DFT-LDA run on defect chalcopyrite CoGa2S4, In-for-Co substitution (In_Co), 12.5% In finished: calculated gap between filled and empty levels = 0.000 eV
HSE06 hybrid DFT run on ordered Sn0.3125Ge0.3125Si0.375 (P1), Al-for-Sn substitution (Al_Sn) (site 1 of 5), 1 in 10 finished: calculated gap between filled and empty levels = 0.000 eV
HSE06 hybrid DFT run on cubic antiperovskite Ba3SnO, As-for-O substitution (As_O), 1 in 8 finished: calculated gap between filled and empty levels = 0.000 eV
HSE06 hybrid DFT run on Ca3TaN3 (Cmcm), neutral Ta interstitial, 28-atom cell finished: calculated gap between filled and empty levels = 0.000 eV
HSE06 hybrid DFT run on Mn3Al9Si (P63/mmc) (remark: doubtful: the moment doesn't fit the electron count, so bands are partly filled on this k-mesh) finished: calculated gap between filled and empty levels = 0.000 eV, largest spin moment on one atom = 2.505 μB
CAM-B3LYP run on ordered Cd0.5Zn0.5O (R3m), neutral vacant Zn site (Va_Zn) (site 2 of 2), 32-atom cell finished: calculated gap between filled and empty levels = 1.173 eV, net spin moment of the cell = 2 μB, largest spin moment on one atom = 0.539 μB
HSE06 hybrid DFT run on In5GaP4Sb2 (C222), neutral vacant In site (Va_In) (site 1 of 3), 24-atom cell finished: calculated gap between filled and empty levels = 0.000 eV
RS-DDH run on KZnP (P63/mmc), Sn-for-P substitution (Sn_P), 1 in 8 finished: calculated gap between filled and empty levels = 0.000 eV
PBEsol+D3 run on In3GaAl3N7 (Cm), neutral native N interstitial (N_i), 42-atom cell finished: calculated gap between filled and empty levels = 0.140 eV
r2SCAN meta-GGA run on BaVSnF6 (P1), neutral native Sn interstitial (Sn_i), 27-atom cell finished: calculated gap between filled and empty levels = 0.506 eV
DD-r²SCANH run on RaHN (I4mm), C-for-N substitution (C_N), 1 in 8 finished: calculated gap between filled and empty levels = 0.000 eV, net spin moment of the cell = 1 μB, largest spin moment on one atom = 0.428 μB
r²SCAN0 run on CsAlSe2 (Ama2), Si-for-Al substitution (Si_Al), 1 in 8 finished: calculated gap between filled and empty levels = 2.178 eV, net spin moment of the cell = 1 μB, largest spin moment on one atom = 0.201 μB
DFT (PBEsol) run on β-HgS (F-43m), O substituting for S, 12.5% O finished: calculated gap between filled and empty levels = 0.000 eV
HSE06 hybrid DFT run on ordered GaP0.5Sb0.5 (P1), neutral P-on-Ga antisite (P_Ga) (site 5 of 6), 24-atom cell finished: calculated gap between filled and empty levels = 0.000 eV
HSE06 hybrid DFT run on Al6BP7 (R3m), neutral vacant P site (Va_P) (site 4 of 7), 56-atom cell finished: calculated gap between filled and empty levels = 0.000 eV
r2SCAN meta-GGA run on PbSn2S2Se (P21), neutral Sn vacancy, 24-atom cell (remark: doubtful: the cell, or its vacuum, may be too small for this result) finished: calculated gap between filled and empty levels = 0.098 eV
HSE06 hybrid DFT run on Pb2CdSnS4 (Pmm2), neutral Sn-on-Pb antisite (site 2 of 2), 32-atom cell finished: calculated gap between filled and empty levels = 0.169 eV
DFT (PBEsol) run on ordered GaP0.125As0.75Sb0.125 (Pm) finished: calculated gap between filled and empty levels = 0.056 eV
vdW-DF2 run on Sr2Cu2ZrSe5 (C2/m), neutral vacant Cu site (Va_Cu), 30-atom cell finished: calculated gap between filled and empty levels = 0.000 eV
DFT-LDA run on HfSn2PtSe8 (P3m1) finished: calculated gap between filled and empty levels = 0.052 eV
PBEsol0 run on TaO2F (Imma), Hf-for-Ta substitution (Hf_Ta), 1 in 8 finished: calculated gap between filled and empty levels = 0.000 eV, largest spin moment on one atom = 0.202 μB
r2SCAN meta-GGA run on Sr6CSeCl6 (P4/mmm), neutral Cl vacancy (site 1 of 3), 28-atom cell (remark: doubtful: the moment doesn't fit the electron count, so bands are partly filled on this k-mesh) finished: calculated gap between filled and empty levels = 0.000 eV
TPSS run on Al6PAs4Sb (Pm), neutral vacant Al site (Va_Al) (next to 3 As and 1 Sb), 24-atom cell finished: calculated gap between filled and empty levels = 0.000 eV
B3LYP run on HgTe (P3221), Ge-for-Te substitution (Ge_Te), 8.33% Ge finished: calculated gap between filled and empty levels = 0.883 eV
HSE06 hybrid DFT run on Be6Cd2Zn4Te11Br (P3m1), far pair finished: calculated gap between filled and empty levels = 1.430 eV
DFT-LDA run on SnPtSe4 (P-3m1), neutral Sn-on-Se antisite (Sn_Se) (site 1 of 4), 48-atom cell finished: calculated gap between filled and empty levels = 0.000 eV
TASK run on CaLa2HfO6 (R3), vanadium-for-Hf substitution, 1 in 4 finished: calculated gap between filled and empty levels = 0.619 eV
DFT (PBEsol) run on Pb5SnSe6 (P-3m1), neutral vacant Pb site (Va_Pb) (site 1 of 3), 36-atom cell finished: calculated gap between filled and empty levels = 0.000 eV
rSCAN run on ordered HgSe0.125Te0.875 (Pmm2), Al-for-Hg substitution (Al_Hg) (site 1 of 6), 12.5% Al finished: calculated gap between filled and empty levels = 0.000 eV
DD-r²SCANH run on ordered InTe0.375Se0.5S0.125 (P3m1), P-for-Se substitution (P_Se) (site 3 of 4), 1 in 12 finished: calculated gap between filled and empty levels = 0.173 eV, largest spin moment on one atom = 0.308 μB
DFT-LDA run on AgCuHgGeSe4 (I-4), neutral Ag-on-Ge antisite, 32-atom cell finished: calculated gap between filled and empty levels = 0.000 eV
DFT (PBEsol) run on NaBiHf2O6 (C2/m), vanadium-for-Hf substitution, 1 in 6 finished: calculated gap between filled and empty levels = 0.989 eV